With r2SCAN, we obtain for Ca4Fe in Pm-3m, No. 221 a theoretical bandgap of 0.00 eV.